When a freestanding (-111)-oriented monoclinic HfO2 (P21/c) thin film with a thickness of 6 cation layers (bare, doped with 1 Si for Hf per 44 Å² cell, dopants in the middle layers) is calculated with r²SCAN+rVV10 (remark: not checked against measurements), the solution energy with α-cristobalite consumed and monoclinic HfO2 released is 2.142 eV per Si and the absolute difference in vacuum-level step between the doped and undoped films is 0.08 eV.